When Y12Pb2As7Sb7 in R-3 (far configuration) is calculated with rev-vdW-DF2, the density of states within about 0.4 eV of the Fermi energy is 0.317 states/eV per atom. When the (10-10) face of U-Cu-Ga compound UCuGa in P6_3/mmc (11.9 Å thick film) is calculated with PBEsol+SOC, the magnetization M is 0.7 μB per atom. We ran r²SCAN on the W-Pt-Ni compound WPt2Ni2 in C2/m and found that its lattice parameter along the a axis is 8.320 Å, its unit cell dimension b is 3.726 Å and its unit-cell parameter c is 5.990 Å. When the (100) surface of Ag2CuInS4 in I-4 (14.0 Å film) is calculated with HSEsol, the density of states within about 0.2 eV of the Fermi energy is 0.395 states/eV per atom. We ran r²SCAN on a neutral aluminum-on-ruthenium antisite (AlRu) (site 2 of 3) in Ta-Ru-Al compound Ta2Ru5Al3 in P-1 (30-atom supercell) and found that its average outward movement of the atoms coordinating the defect site is 0.053 Å and its largest displacement of a host atom is 0.080 Å. When Te4O9 in R-3 is calculated with DFT-LDA (remark: doubtful: it includes the strain energy of another functional's geometry), the formation energy is -1.3 eV per atom. We ran vdW-DF-C09 on the V-Mo-Cu compound VMoCu10 in C2/m and found that its density of states within about 0.4 eV of the Fermi energy is 0.788 states/eV per atom, its electron spin polarization in an energy window around E_F is 14.85 % and its largest atomic spin magnetic moment is 1.949 μ_B. We ran DFT-LDA on YAgS2 (yttrium silver sulfide) in C2 (remark: doubtful: it includes the strain energy of another functional's geometry) and found that its formation energy is -1.4 eV per atom. We ran HSE06+D3(BJ) on a sheet of WMo2S5Te in Cm (2 layers) and found that its calculated lowest direct band-gap energy E_dir is 1.265 eV and its directionally averaged hole effective mass (harmonic mean) is 1.443 m_e. We ran HSE on an ultrathin sheet of ZrTiI4 (zirconium titanium iodide) and found that its ionization energy is 4.5 eV. We ran HISS on a (001)-oriented slab of CsBH4 (around 14 Å in thickness, indices relative to the ordered structure's axes, outermost H exchanged for Cl) and found that its calculated band gap is 3.0 eV. We ran SevenNet-0 (machine-learned potential) on a neutral native oxygen interstitial (O(i)) in Sc6NbO12 (scandium niobium oxide) in R-3 (38-atom cell, chemical potentials of the pure elements) and found that its formation energy is 1.2 eV.